DFT results

TiNb4 [C2/m] / DFT-HSE06 / theoretical band gap 0.00 eV
Cd2Zn3S4Se [Imm2], (100) face, 5.9 Å film / DFT-HSE06 / theoretical band gap 2.78 eV